Simulation summary

[SOGGA] GaAl3P2As2 in Amm2, #38, P_{Ga}⁰, supercell of 32 atoms: total magnetic moment per cell = 0.011 μB, maximum local spin moment = 0.001 μB
[DFT-PBEsol] chalcopyrite copper indium disulfide in I-42d, #122, Ru_{In}, sublattice concentration 1/8: total magnetic moment per cell = 0.926 μB, maximum local spin moment = 0.470 μB
[HLE16] melilite-type Ba2FeGe2O7, V_{Ba}⁰, supercell of 48 atoms: total magnetic moment per cell = 18 μB, maximum local spin moment = 3.827 μB
[DD-RSH-CAM] Y2Sc4InN7 in R-3m, #166, Cd_{Sc} (site 2 of 2), sublattice concentration 1/12 (remark: doubtful): total magnetic moment per cell = 0.500 μB, maximum local spin moment = 0.047 μB
[DFT (LDA)] AgGaPtO4 in Imma, #74, Cd_{Ag}, sublattice concentration 1/4 (remark: doubtful): total magnetic moment per cell = 0.002 μB, maximum local spin moment = 0.000 μB
[DFT-PBEsol] Cs4Fe2O5 in C2/c, #15, V_{O}⁰ (site 2 of 3), supercell of 44 atoms (remark: not the ground state; doubtful: the moment doesn't fit the electron count, so bands are partly filled on this k-mesh): total magnetic moment per cell = 36.78 μB, maximum local spin moment = 3.516 μB
[DFT-PBEsol] strontium thioaluminate in Cccm, #66, Sr_{Al}⁰, supercell of 28 atoms (remark: doubtful): total magnetic moment per cell = 0.500 μB, maximum local spin moment = 0.153 μB
[r2SCAN+rVV10] tetrapotassium cadmium hexachloride in R-3c, #167, V_{K}⁰ (8-fold site), supercell of 44 atoms: total magnetic moment per cell = 1 μB, maximum local spin moment = 0.070 μB
[hybrid DFT (HSE06)] Nb3VS6 in P6322, #182, Cr_{V}, sublattice concentration 1/4: total magnetic moment per cell = 9.08 μB, maximum local spin moment = 2.889 μB
[DFT (r2SCAN)] Sr2CrTaO6 in I4/m, #87, V_{O}⁰ (4-fold site), supercell of 30 atoms (remark: not the ground state): total magnetic moment per cell = 9 μB, maximum local spin moment = 2.826 μB
[DFT (r2SCAN)] ordered Ga0.75Al0.25Sb in P-4m2, #115, F_{i}⁰, supercell of 32 atoms: total magnetic moment per cell = 1 μB, maximum local spin moment = 0.321 μB
[DFT (LDA)] bismuth tetratitanate in P-1, #2, P_{O} (site 5 of 6), sublattice concentration 1/22: total magnetic moment per cell = 1 μB, maximum local spin moment = 0.343 μB
[MGGAC] wolframite-type scandium orthotantalate in P2/c, #13, In_{Ta}, sublattice concentration 1/8: total magnetic moment per cell = 2.004 μB, maximum local spin moment = 0.695 μB
[DFT (r2SCAN)] TiPd2Zn3 in P4mm, #99, Al_{Zn} (next to 5 Pd, 1 Ti and 8 Zn), sublattice concentration 1/12 (remark: doubtful): total magnetic moment per cell = 1.89 μB
[MN15-L] sodium tetrabromogallate in Pnma, #62, Te_{Br} (site 1 of 3), sublattice concentration 1/16: total magnetic moment per cell = 1 μB, maximum local spin moment = 0.522 μB
[r2SCAN+rVV10] CsAcS2 in R3m, neutral S vacancy (site 2 of 2), 28-atom cell: total magnetic moment per cell = 0.000 μB, maximum local spin moment = 0.025 μB
[PBEsol+SOC] plutonium(III) oxysulfide in P-3m1, #164, V_{O}⁰, supercell of 30 atoms (remark: doubtful: the moment doesn't fit the electron count, so bands are partly filled on this k-mesh): total magnetic moment per cell = 57.48 μB, maximum local spin moment = 4.749 μB, magnitude of the largest atomic orbital magnetic moment = 2.082 μB
[DFT (r2SCAN)] Mn3WO6 in R-3, #148, Ta_{W} (site 1 of 2), sublattice concentration 1/4 (remark: not the ground state): total magnetic moment per cell = 59 μB, maximum local spin moment = 4.447 μB
[LDA+U+SOC] H2FePO5 in C2/c, Mn substituting for Fe, 1 in 4 (remark: not the ground state): total magnetic moment per cell = 18.99 μB, maximum local spin moment = 4.308 μB, magnitude of the largest atomic orbital magnetic moment = 0.017 μB
[DFT (r2SCAN)] zinc-blende HgSe in F-43m, Pt substituting for Hg, 1 in 16 (remark: doubtful: the moment doesn't fit the electron count, so bands are partly filled on this k-mesh): total magnetic moment per cell = 0.963 μB, maximum local spin moment = 0.378 μB
[DFT (r2SCAN)] Ag3AsS4 in Pmn21, Br substituting for S (site 1 of 3), 1 in 16: total magnetic moment per cell = 1 μB, maximum local spin moment = 0.159 μB
[DFT (r2SCAN)] Li17CoO18 in C2, #5, intermediate pair: total magnetic moment per cell = 8 μB, maximum local spin moment = 2.638 μB
[DFT-PBEsol] BaFeTeO6 in P312, #149, Te_{i}⁰, supercell of 27 atoms: total magnetic moment per cell = 6 μB, maximum local spin moment = 1.394 μB
[DFT (r2SCAN)] BaPbHf2O6 in Amm2, Ga substituting for Pb, 1 in 4: total magnetic moment per cell = 1 μB, maximum local spin moment = 0.228 μB